DFT results

the MnFe (1 0 1) surface (space group P4/mmm) (5.9 Å film) was studied in MEAM (force field), where its surface energy σ equals 1.65 J/m². Within r2SCAN, SnSiO4 (space group C222_1) is found to have a CBM effective mass of 0.54 m_e. Within r2SCAN, the (010) surface of TiAl (space group C2/m) (4.4 Å film) is found to have an E_vac − EF of 3.59 eV. WHfTi2O8 (space group P2) was studied in revPBE, where its net spin moment equals 0.12 Bohr magnetons per atom. Within PBEsol, scheelite LaNbO4 is found to have an E_f of -3.18 eV per atom. Within PBE, the corundum-type Rh2O3 (0001) surface (7.0 Å film) is found to have an electron affinity (EA) of 4.59 eV. An isolated sheet of InGaSSe (space group R3m) (3 layers) was studied in PBE0@PBE (remark: doubtful), where its electron affinity (EA) equals 4.72 eV. Within LDA, an isolated sheet of CdSiS3 (space group P3m1) (2 layers) is found to have a total DOS at the Fermi energy of 0.307 states/eV per atom. Within MACE-MPA-0 (machine-learned potential), the (0 1 0) facet of rammelsbergite (NiAs2) (5.8 Å film) is found to have a surface energy σ of 0.68 J/m². Within PBE, Sb substituting for Si in Co4SiGe3 (space group R3) (1 in 4) is found to have an energy of substitution of 1.77 eV. Within PBEsol, a neutral N-site vacancy (site 2 of 6) in GaAlN2 (space group Cm) (24-atom cell) is found to have a calculated largest gap near EF of 1.948 eV and a calculated energy separation between the highest filled and lowest empty states of 0.000 eV. Within optB88-vdW, Ga on the Si site in orthorhombic PtSi (12.5% Ga) is found to have a DOS near EF (about ±0.4 eV) of 0.218 states/eV per atom.